{"compound": "Ba4In2Te3Se5", "space_group": "P1", "method": "AM05", "electronic density of states near the Fermi level (within about 0.4 eV) [states/eV per atom]": 0.081}
{"compound": "tetragonal La4PSe2S", "space_group": "I4/mmm", "method": "vdW-DF3-opt1", "electronic density of states near the Fermi level (within about 0.4 eV) [states/eV per atom]": 0.476, "energy of mixing ΔE_mix (reference states: La4PSe3 and La4PS3, both in space group I4/mmm) [meV per atom]": 12.62}
{"compound": "rhombohedral Nb2AuC", "space_group": "R-3m", "method": "r²SCAN+SOC", "electronic density of states near the Fermi level (within about 0.4 eV) [states/eV per atom]": 0.496}
{"compound": "monoclinic Ag2CdAlTe4", "space_group": "C2", "method": "hybrid DFT (HSE06)", "electronic density of states near the Fermi level (within about 0.4 eV) [states/eV per atom]": 0.485}
{"compound": "monoclinic MgCd2Zn3Se6", "space_group": "Cm", "system": "chlorine replacing selenium (next to 3 Cd and 1 Zn), 8.33% Cl doping", "method": "DFT (r2SCAN)", "a-axis lattice constant [Å]": 15.53, "unit cell dimension b [Å]": 4.103, "length of lattice vector c [Å]": 9.929, "average bond length at the dopant site (4 nearest neighbors) [Å]": 2.692, "relative change in mean atomic volume [%]": 0.984}
{"compound": "MoSSe", "space_group": "Pnnm", "system": "sheet, 1 layer", "method": "DFT (LDA)", "hole effective mass (harmonic mean over directions) [mₑ]": 0.582}
{"compound": "trigonal YScAu2Ga2(11-20) surface", "space_group": "P-3m1", "system": "8.8 Å thin film", "method": "DFT (r2SCAN)", "average distance from each atom to its closest neighbor [Å]": 2.692, "distance between the top and bottom atomic planes of the slab [Å]": 7.116, "minimum interatomic distance [Å]": 2.528}
{"compound": "trigonal TeAs2", "space_group": "P-3m1", "system": "neutral missing tellurium atom (3-fold site), supercell size: 63 atoms, chemical potential limit: Te-rich", "method": "DFT (LDA)", "remark": "doubtful", "ΔE_f [eV]": 1.7}